First-principles data

- low-density a-InGaZnO4 (ρ = 5.24 g/cm³), In atom (bonded to 5 O at 2.06 to 2.26 Å), defect-free quenched configuration #2: r²SCAN with semicore states (remark: such values missed their lab check, which had only other elements; a learned potential made the glass) ¹¹⁵In C_Q 242 MHz
- a-InGaZnO (In:Ga:Zn = 1:2:1), In atom (bonded to 6 O; 2.68 Å from the defect) at interstitial H (charge +1; as a hydroxyl; nearest metals Ga at 2.4 Å, In at 2.6 Å, In at 2.7 Å, In at 2.9 Å and In at 3.0 Å): LAK on r²SCAN geometries (remark: such values missed their lab check, which had only other elements; a learned potential made the glass) ¹¹⁵In C_Q -131 MHz
- amorphous In-Ga-Zn oxide (In:Ga:Zn = 4:2:3), In atom (bonded to 6 O; 3.20 Å from the defect) at interstitial H (charge -1; as a hydroxyl; nearest metals Zn at 2.3 Å, Zn at 2.3 Å, Zn at 2.5 Å, In at 2.7 Å and In at 3.1 Å): DFT (r2SCAN) (remark: such values missed their lab check, which had only other elements; a learned potential made the glass; it may ionize in a larger cell; metals trap two of the electrons, and in HSE06 such forms are almost never as stable as charge +1) ¹¹⁵In C_Q 133 MHz, ηQ 0.35
- a-InGaZnO (In:Ga:Zn = 3:1:2), In atom (bonded to 6 O at 2.09 to 2.28 Å), defect-free quenched configuration #3: LAK on r²SCAN geometries (remark: such values missed their lab check, which had only other elements; a learned potential made the glass) ¹¹⁵In C_Q -145 MHz
- a-InGaZnO (In:Ga:Zn = 4:1:1), In atom (bonded to 6 O; 2.57 Å from the defect) at interstitial H (charge +1; as a hydroxyl; nearest metals In at 2.5 Å, In at 2.6 Å, In at 2.8 Å, Ga at 3.1 Å and In at 3.1 Å): HSE06 on r²SCAN geometries (remark: such values missed their lab check, which had only other elements; a learned potential made the glass; the sign means little, as η is near 1) ¹¹⁵In C_Q 251 MHz
- a-InGaZnO (In:Ga:Zn = 5:1:6), In atom (bonded to 4 O; 3.19 Å from the defect) at an O vacancy holding two H (charge 0; as two H on metals; the missing O was bonded to 2 In and 1 Ga; nearest metals Ga at 1.8 Å, In at 2.1 Å, Zn at 3.0 Å, In at 3.2 Å and Zn at 3.4 Å): HSE06 on r²SCAN geometries (remark: such values missed their lab check, which had only other elements; a learned potential made the glass; includes a lasting rearrangement of the glass) ¹¹⁵In C_Q -189 MHz
- a-InGaZnO (In:Ga:Zn = 2:2:1), In atom (bonded to 5 O at 2.07 to 2.18 Å), defect-free quenched configuration #6: r²SCAN with semicore states (remark: such values missed their lab check, which had only other elements; a learned potential made the glass) ¹¹⁵In C_Q 275 MHz
- amorphous indium gallium oxide with an atomic In:Ga ratio of 3:1, In atom (bonded to 6 O; 2.47 Å from the defect) at interstitial H (charge -1; as a hydroxyl; nearest metals Ga at 2.5 Å, Ga at 2.5 Å, In at 2.5 Å, In at 2.6 Å and In at 2.7 Å): LAK on r²SCAN geometries (remark: such values missed their lab check, which had only other elements; a learned potential made the glass; metals trap two of the electrons, and in HSE06 such forms are almost never as stable as charge +1; the sign means little, as η is near 1) ¹¹⁵In C_Q -171 MHz
- a-InGaZnO (In:Ga:Zn = 5:1:3), In atom (neighbours O at 2.11, 2.20, 2.22, 2.25 and 2.32 Å; H at 1.89 Å; nearest metal In at 3.12 Å; 1.89 Å from the defect) at an O vacancy holding two H (charge +2; as one H on metal and a hydroxyl; the missing O was bonded to 3 In and 1 Zn; nearest metals In at 2.0 Å, In at 2.5 Å, In at 2.6 Å, Zn at 2.6 Å and In at 3.6 Å): DFT (r2SCAN) (remark: such values missed their lab check, which had only other elements; a learned potential made the glass) ¹¹⁵In C_Q -194 MHz, ηQ 0.50
- amorphous indium zinc oxide with an atomic In:Zn ratio of 5:1, In atom (bonded to 5 O at 2.08 to 2.25 Å), defect-free quenched configuration #1: DFT (r2SCAN) (remark: such values missed their lab check, which had only other elements; a learned potential made the glass; the sign means little, as η is near 1) ¹¹⁵In C_Q 134 MHz, ηQ 0.95
- amorphous In2O3 (a-In2O3), In atom (bonded to 7 O at 2.18 to 2.64 Å), defect-free quenched configuration #2: r²SCAN with semicore states (remark: such values missed their lab check, which had only other elements; a learned potential made the glass) ¹¹⁵In C_Q 139 MHz
- a-InGaZnO (In:Ga:Zn = 1:1:2), In atom (bonded to 6 O; 2.24 Å from the defect) at an O vacancy (charge +2; the missing O was bonded to 3 In and 1 Zn; nearest metals In at 2.1 Å, In at 2.2 Å, Zn at 2.4 Å, In at 2.8 Å and Zn at 3.5 Å): HSE06 on r²SCAN geometries (remark: such values missed their lab check, which had only other elements; a learned potential made the glass; includes a lasting rearrangement of the glass) ¹¹⁵In C_Q 274 MHz